Computed values

Calculations on the iron cobalt ruthenium germanide FeCoRuGe (R-3m) (2:2 superlattice) with TM yield a DOS within ~0.4 eV of EF of 0.561 states/eV per atom, a DOS spin polarization near EF of -8.62 % and a maximum local spin moment of 2.999 μ_B.
Calculations on rocksalt CdTe with AM05 yield a DOS within ~0.4 eV of EF of 0.440 states/eV per atom.
Calculations on the yttrium germanide YGe3 (Cmcm) with GGA-PBEsol yield a DOS within ~0.4 eV of EF of 0.323 states/eV per atom.
With SCAN, we obtain for intermetallic YbPd2Pt (P4/mmm) a DOS within ~0.4 eV of EF of 0.755 states/eV per atom.
Calculations on intermetallic SrMg2Cu (Cmcm) with DFT-LDA yield a DOS within ~0.4 eV of EF of 0.555 states/eV per atom.
With r²SCAN, we obtain for intermetallic Ba4Sr6PdPt (Pmmn) (2:2 superlattice) a DOS within ~0.4 eV of EF of 0.959 states/eV per atom.
With GGA-PBEsol, we obtain for Bi1 Ge1 Hg1 Sb1 (I2_12_12_1) (1:1 superlattice) a DOS within ~0.4 eV of EF of 0.183 states/eV per atom.
With LAK, we obtain for intermetallic MgZnPd6Cu4 (P-3m1) (1:1 superlattice) a DOS within ~0.4 eV of EF of 0.215 states/eV per atom.
With MS2, we obtain for S1 Sb1 Sc2 (R-3m) a DOS within ~0.4 eV of EF of 0.430 states/eV per atom.
With r2SCAN+SOC, we obtain for MgHfZrIn (Pmmm) (2 + 2 superlattice) a DOS within ~0.4 eV of EF of 0.765 states/eV per atom.
Calculations on Mn1 S1 Se1 (P3m1) (1:1 superlattice) with LDA (VWN) yield a DOS within ~0.4 eV of EF of 0.578 states/eV per atom, a DOS spin polarization near EF of -31.54 % and a maximum local spin moment of 2.778 μ_B.
Calculations on Ge1 Ru2 Si1 Zr1 (P4/mmm) (1:1 superlattice) with r²SCAN (remark: doubtful: the k-mesh, or the interpolation on it, may be too coarse) yield a DOS within ~0.4 eV of EF of 0.420 states/eV per atom.
Calculations on intermetallic Nb2Cu (I4/mcm) with MS-PBEl yield a DOS within ~0.4 eV of EF of 0.969 states/eV per atom.
Calculations on Ag2 In2 S1 Se1 Te2 (R3m) (2:2 superlattice) with DFT-LDA yield a DOS within ~0.4 eV of EF of 0.314 states/eV per atom.
With DFT-LDA, we obtain for Al1 Ga1 In2 Ta2 Zr2 (P4mm) (1:1 superlattice) a DOS within ~0.4 eV of EF of 0.525 states/eV per atom.
With PBEsol+SOC, we obtain for LiSmSe2 (R-3m) a DOS within ~0.4 eV of EF of 1.738 states/eV per atom, a maximum local spin moment of 5.154 μ_B and a magnitude of the largest atomic orbital magnetic moment of 2.004 μ_B.
With r2SCAN+SOC, we obtain for FeCoC (P2/m) (1 + 1 superlattice) a DOS within ~0.4 eV of EF of 0.786 states/eV per atom, a maximum local spin moment of 2.028 μ_B and a magnitude of the largest atomic orbital magnetic moment of 0.031 μ_B.
Calculations on the titanium vanadium boride TiVB2 (Pmc2_1) (2:2 superlattice) with SCAN+rVV10 yield a DOS within ~0.4 eV of EF of 0.409 states/eV per atom.
Calculations on the titanium cobalt silicide TiCoSi (Pnma) with r²SCAN yield a DOS within ~0.4 eV of EF of 0.706 states/eV per atom.
Calculations on the barium zirconium niobium oxide Ba2ZrNbO6 (P4/mmm) (1:1 superlattice) with GGA-PBEsol yield a DOS within ~0.4 eV of EF of 0.235 states/eV per atom.
With WC, we obtain for intermetallic YAuCd (P4/mmm) a DOS within ~0.4 eV of EF of 0.464 states/eV per atom.
With GGA-PBEsol, we obtain for InGa3N2As2 (P-4m2) a DOS within ~0.4 eV of EF of 0.088 states/eV per atom.
Calculations on the zirconium cobalt germanide ZrCoGe (Pnma) with HSE yield a DOS within ~0.4 eV of EF of 0.457 states/eV per atom.
Calculations on the sodium titanium aluminum telluride Na2TiAlTe4 (P-3m1) (1:1 superlattice) with LAK yield a DOS within ~0.4 eV of EF of 0.266 states/eV per atom, a DOS spin polarization near EF of 88.49 % and a maximum local spin moment of 0.924 μ_B.